[DFT-r2SCAN] monoclinic Zr2Zn2Ga (C2/m, No. 12): number of electrons in occupied 4d states per Zr atom = 3.3, zirconium 4d band centre (filled states only, Fermi level at zero) = -1.52 eV, number of electrons in occupied 3d states per Zn atom = 9.9, zinc 3d band centre (filled states only, Fermi level at zero) = -7.31 eV, number of electrons in occupied 4s states per Ga atom = 1.3, gallium 4s band centre (filled states only, Fermi level at zero) = -6.87 eV
[DFT-r2SCAN] rhombohedral Mo3Se3I (R-3, No. 148): number of electrons in occupied 4d states per Mo atom = 5.2, molybdenum 4d band centre (filled states only, Fermi level at zero) = -2.43 eV, number of electrons in occupied 4p states per Se atom = 4.4, selenium 4p band centre (filled states only, Fermi level at zero) = -3.23 eV, number of electrons in occupied 5p states per I atom = 5.0, iodine 5p band centre (filled states only, Fermi level at zero) = -3.57 eV
[DFT-r2SCAN] orthorhombic VFe2Ni5 (Fmm2, No. 42): number of electrons in occupied 3d states per V atom = 3.9, vanadium 3d band centre (filled states only, Fermi level at zero) = -2.51 eV, number of electrons in occupied 3d states per Fe atom = 6.6, iron 3d band centre (filled states only, Fermi level at zero) = -3.20 eV, number of electrons in occupied 3d states per Ni atom = 8.8, nickel 3d band centre (filled states only, Fermi level at zero) = -2.41 eV
[r2SCAN+U] trigonal RbMgNpBr6 (P-31c, No. 163): number of electrons in occupied 4p states per Rb atom = 6.0, occupied Rb 4p band centre relative to the VBM = -10.39 eV, number of electrons in occupied 6d states per Np atom = 1.7, number of electrons in occupied 5f states per Np atom = 4.2, occupied Np 5f band centre relative to the VBM = -0.33 eV, number of electrons in occupied 4p states per Br atom = 5.5